Computed values

r2SCAN+rVV10 gives the reaction CoCp(CO)2 → Co(C5H5)(CO)* + CO (CoCp(CO)2 = dicarbonyl(cyclopentadienyl)cobalt) at a full inhibitor layer of acetic acid (bound by AcOH + OH* → C2H3O2* + H2O; 3.4 per nm²) on amorphous SiO$_{2}$ surface with an OH density of 4.1 nm⁻² (cell footprint 1.45 nm²) (remark: not checked against measurements; one patch of a glass that a learned potential made; the slab has a lower form) a reaction energy to the adsorbed products, relative to the separated reactants of 1.76 eV and a reaction energy to the fully separated products, referenced to the separated reactants of 1.92 eV.

optB88-vdW//r2SCAN+rVV10 gives the reaction N-H* + MoOCl4 → N-MoOCl3* + HCl on AlN(0001) with three NH$_{2}$ and one NH$_{3}$ per four surface Al atoms (cell footprint 1.00 nm²) (remark: not checked against measurements; the polar slab has an unscreened field) a reaction energy from the separated reactants to the separated products, with the surface annealed of -0.95 eV.

HSE06-D3(BJ)//r2SCAN+rVV10 gives the reaction MoCl5 → MoCl4* + Cl* at a full inhibitor layer of 3-hexyne (bound by hexyne + H* → C6H11*; 2.8 per nm²), less one molecule per cell, on wz-CoO(0001) with 5.7 bridging OH nm⁻², as a model of the native oxide on cobalt (cell footprint 1.40 nm²) (remark: not checked against measurements; a surface atom is drawn up, over an unknown barrier) a reaction energy to the adsorbed products, relative to the separated reactants of -3.36 eV.

optB88-vdW//r2SCAN+rVV10 gives the reaction [C6H6N]* + WOCl4 → Cl* + [C6H6N]WOCl3* at a full inhibitor layer of aniline (bound by aniline → C6H6N* + ½ H2; 2.7 per nm²) on bare (110) face of tungsten (cell footprint 1.48 nm²) (remark: not checked against measurements) a reaction energy to the adsorbed products, relative to the separated reactants of -1.45 eV.

rev-vdW-DF2//r2SCAN+rVV10 predicts that the reaction Hf(NMe2)4 → HfC8H24N4(H)* (in which the surface's O-H bond parts, with what it took from the surface in brackets; Hf(NMe2)4 = tetrakis(dimethylamido)hafnium) at a full inhibitor layer of imidazole (bound by imidazole + OH* → C3H3N2* + H2O; 3.3 per nm²), less one molecule per cell, on amorphous HfO$_{2}$ surface with an OH density of 6.7 nm⁻² (cell footprint 1.19 nm²) (remark: not checked against measurements; one patch of a glass that a learned potential made) has a reaction energy to the adsorbed products, relative to the separated reactants of -1.95 eV.

rev-vdW-DF2//r2SCAN+rVV10 gives the reaction RuEt(CO)2* + H2 → RuH(CO)2* + C2H6 on Cu2O(100) with 5.6 bridging OH per nm² (a model of copper's native oxide), carrying the product of O-H* + RuCpEt(CO)2 → O-RuEt(CO)2* + CpH (cell footprint 1.43 nm²) (remark: not checked against measurements; its electronic state is in doubt; the path was followed in a higher electronic state; the precursor's own reaction is doubtful) a reaction energy to the adsorbed products, relative to the separated reactants of 0.30 eV and an E$_{des}$ of the gaseous product of 0.27 eV.

HSE06-D3(BJ)//r2SCAN+rVV10 predicts that the reaction MoCl5 → MoCl4* + Cl* at a full inhibitor layer of trimethoxy(propyl)silane (bound by Si(nPr)(OMe)3 + H* → SiC5H13O2* + CH4O; 2.0 per nm²) on a-WO$_{3}$ with 4.1 OH/nm² (W native oxide model) (cell footprint 1.46 nm²) (remark: not checked against measurements; one patch of a glass that a learned potential made) has a reaction energy to the adsorbed products, relative to the separated reactants of -1.04 eV.

RPBE//r2SCAN+rVV10 predicts that the reaction Mo(C6H6)2 → Mo(C6H6)* + C6H6* on bare (111) face of copper (cell footprint 0.88 nm²) (remark: not checked against measurements; a structure isn't fully relaxed) has a reaction energy to the adsorbed products, relative to the separated reactants of 0.33 eV.

HSE06-D3(BJ)//r2SCAN+rVV10 gives the reaction O-H* + MoF6 → O-MoF5* + HF (with that O pulled off the surface in the product's settled form) on hydroxylated (0001) surface of wurtzite ZnO with 5.6 bridging OH groups per nm² (cell footprint 1.08 nm²) (remark: not checked against measurements; the polar slab has an unscreened field) a reaction energy to the adsorbed products, relative to the separated reactants of -2.82 eV, a reaction energy to the fully separated products, referenced to the separated reactants of -2.31 eV, a reaction energy from the separated reactants to the separated products, with the surface annealed of -2.66 eV and an E$_{des}$ of the gaseous product of 0.51 eV.

rev-vdW-DF2//r2SCAN+rVV10 predicts that the reaction Ru(C6H6)(chd) → Ru(C6H6)* + chd* (Ru(C6H6)(chd) = (benzene)(1,3-cyclohexadiene)ruthenium) on bare TiSi$_{2}$ (C54) (001) (cell footprint 1.57 nm²) (remark: not checked against measurements; the slab has a lower form) has a reaction energy to the adsorbed products, relative to the separated reactants of -4.13 eV.

HSE06-D3(BJ)//r2SCAN+rVV10 gives the reaction Ru(C5H5)Et(CO)2* + H2 → RuH(C5H5)(CO)2* + C2H6 on amorphous Si3N4 with 4.3 NH2 and 4.3 NH per nm², carrying the product of RuCpEt(CO)2 → RuC9H10O2* (with new covalent bonds) (cell footprint 1.16 nm²) (remark: not checked against measurements; its edge-sharing tetrahedra may be unusually reactive; one patch of a glass that a learned potential made; the reference surface relaxed to a lower form; the slab has a lower form) a reaction energy to the adsorbed products, relative to the separated reactants of 1.37 eV, a reaction energy to the fully separated products, referenced to the separated reactants of 1.83 eV, a reaction energy from the separated reactants to the separated products, with the surface annealed of -0.86 eV and an E$_{des}$ of the gaseous product of 0.46 eV.

r2SCAN+rVV10 predicts that the reaction O-H* + Hf(NEtMe)4 → O-Hf(NEtMe)3* + HNEtMe (Hf(NEtMe)4 = tetrakis(ethylmethylamido)hafnium) on amorphous InGaZnO$_{4}$ surface with an OH density of 6.9 nm⁻² (cell footprint 2.33 nm²) (remark: not checked against measurements; one patch of a glass that a learned potential made; the slab has a lower form) has a reaction energy from the separated reactants to the separated products, with the surface annealed of -2.90 eV.